First-principles data

| formula | symmetry | method | remark | bulk modulus [GPa] |
|---|---|---|---|---|
| Pd2GeSi | P21/m | MACE-MPA-0 (machine-learned potential) | - | 125 |
| Bi3SbI12 | R3, no. 146 | PET-OMat-S+D3(BJ) (machine-learned potential) | - | 11 |
| AlInB3N5 | Cm, no. 8 | PET-OMAD-S (machine-learned potential) | - | 258 |
| Mg2ZnO3 | P2_1/m, no. 11 | SevenNet-l3i5+D3(BJ) (machine-learned potential) | - | 161 |
| Hg3ZnS2Te2 | Cm, no. 8 | PBEsol | - | 51 |
| In2Ga2TeS3 | R3m, no. 160 | MACE-MPA-0+D3(BJ) (machine-learned potential) | doubtful: the cell is unstable against strain in DFT | 29 |
| FeCo6 | R-3m, no. 166 | MACE-MPA-0 (machine-learned potential) | - | 170 |
| Hf4C3N | Pm-3m, no. 221 | LDA | - | 279 |
| Sn3SiO8 | P2 | MACE-MPA-0 (machine-learned potential) | - | 201 |
| HfZrTiGeO8 | I-4 | PBE | - | 202 |
| Mo2TaNbO8 | Cmm2 | CHGNet 0.3.0 (machine-learned potential) | doubtful: it relaxed to a cell whose proportions differ from the given one's by over 8% | 169 |
| Al2CoRu | P4/mmm | PET-MAD-S 1.6 (machine-learned potential) | - | 202 |
| ordered Mg3Sb1.5As0.5 | R-3m, no. 166 | PBEsol | - | 43 |
| Al2Ga2PAs2Sb | P2 | GFN1-xTB (tight binding) | - | 64 |
| Fe3Co5Pt8 | Amm2, no. 38 | MACE-MPA-0 (machine-learned potential) | - | 224 |
| TaMo2N3 | R32 | PBEsol | - | 371 |